First-principles data

Q: What does DFT-r2SCAN give for a (110)-oriented surface of cubic Co2P (dicobalt phosphide) in Fm-3m (remark: on (110), nearest to Co)?
A: The barrier to splitting adsorbed H2O in r2SCAN is 0.25 eV, the transition-state energy for splitting H2O in r2SCAN is -0.33 eV and the energy of H2O's fragments side by side in r2SCAN is -1.82 eV.

Q: What does DFT-r2SCAN give for a (0001)-oriented surface of rhombohedral lithium iron nickel boride (Li2Fe3Ni18B6) in R-3m (remark: on the FeNi6 side of (0001), nearest to Ni)?
A: The barrier to splitting adsorbed H2O in r2SCAN is 0.38 eV and the transition-state energy for splitting H2O in r2SCAN is -0.25 eV.

Q: What does DFT-r2SCAN give for monoclinic intermetallic Hf12Re5Os4Au5(001) in C2/m (remark: on the HfAu side of (001), O next to Hf, H to Au and Hf)?
A: The barrier to splitting adsorbed H2O in r2SCAN is 0.31 eV and the transition-state energy for splitting H2O in r2SCAN is -0.94 eV.

Task: estimate the DFT-r2SCAN result for tetragonal SnAuPt4CoCa(112) in P4/mmm (remark: on (112), O next to Ca, H to Pt).
Answer: barrier to splitting adsorbed H2O in r2SCAN 0.77 eV and transition-state energy for splitting H2O in r2SCAN -0.08 eV

Task: estimate the DFT-r2SCAN result for monoclinic ordered TiGe0.5Si1.5(130) in C2 (remark: on the TiGeSi side of (130), O next to Ti, H to Si and Ti).
Answer: barrier to splitting adsorbed H2O in r2SCAN 0.51 eV and transition-state energy for splitting H2O in r2SCAN -0.61 eV

Q: What does DFT-r2SCAN give for the (010) surface of NiPt6Al2 in Fmmm (remark: on (010), next to Pt)?
A: The barrier to splitting adsorbed H2O in r2SCAN is 1.02 eV, the barrier to splitting gaseous H2O in r2SCAN is 0.67 eV, the energy of H2O's fragments side by side in r2SCAN is 0.06 eV and the transition-state energy for splitting H2O in r2SCAN is 0.67 eV.

Q: What does DFT-r2SCAN give for a (001)-oriented surface of triclinic lead zinc tin oxide (PbZn4SnO4) in P1 (remark: on the ZnO side of (001), O next to Zn, H to O and Zn)?
A: The barrier to splitting adsorbed H2O in r2SCAN is 0.31 eV and the transition-state energy for splitting H2O in r2SCAN is -0.39 eV.

Q: What does DFT-r2SCAN give for the (001) surface of Nb12O29 in C2/m (remark: on (001), O next to Nb, H to O)?
A: The barrier to splitting adsorbed H2O in r2SCAN is 0.73 eV, the barrier to splitting gaseous H2O in r2SCAN is 0.13 eV and the transition-state energy for splitting H2O in r2SCAN is 0.13 eV.

Task: estimate the DFT-r2SCAN result for monoclinic Bi4LaPbOSe8(001) in Cm (remark: on the first side of (001), O next to La, H to La and O).
Answer: barrier to splitting adsorbed H2O in r2SCAN 0.35 eV and transition-state energy for splitting H2O in r2SCAN -0.44 eV

Task: estimate the DFT-r2SCAN result for tetragonal Sn3GaCuMgAs6(001) in P-42m (remark: on the CuGa side of (001), O next to Ga, H to As).
Answer: barrier to splitting adsorbed H2O in r2SCAN 1.00 eV, barrier to splitting gaseous H2O in r2SCAN 0.53 eV, energy of H2O's fragments side by side in r2SCAN 0.09 eV and transition-state energy for splitting H2O in r2SCAN 0.53 eV

Task: estimate the DFT-r2SCAN result for a (001)-oriented surface of tetragonal scandium iridium silicide (ScIr2Si2) in I4/mmm (remark: on (001), O next to Sc, H to Sc and Si).
Answer: barrier to splitting adsorbed H2O in r2SCAN 0.30 eV, energy of H2O's fragments side by side in r2SCAN -2.02 eV and transition-state energy for splitting H2O in r2SCAN -0.75 eV

Q: What does DFT-r2SCAN give for a (0001)-oriented surface of hexagonal tantalum gallium carbide (Ta3GaC2) in P63/mmc (remark: on the Ta side of (0001), nearest to Ta)?
A: The barrier to splitting adsorbed H2O in r2SCAN is 0.30 eV and the transition-state energy for splitting H2O in r2SCAN is -0.46 eV.

Task: estimate the DFT-r2SCAN result for trigonal intermetallic Ni2In3(11-20) in P-3m1 (remark: on (11−20), O next to In, H to Ni).
Answer: barrier to splitting adsorbed H2O in r2SCAN 0.84 eV, barrier to splitting gaseous H2O in r2SCAN 0.54 eV, energy of H2O's fragments side by side in r2SCAN -0.37 eV and transition-state energy for splitting H2O in r2SCAN 0.54 eV

Q: What does DFT-r2SCAN give for a (010)-oriented surface of orthorhombic manganese iron germanide (Mn3FeGe2) in Ibam (remark: on (010), O next to Mn, H to Ge)?
A: The barrier to splitting adsorbed H2O in r2SCAN is 1.03 eV, the barrier to splitting gaseous H2O in r2SCAN is 0.45 eV and the transition-state energy for splitting H2O in r2SCAN is 0.45 eV.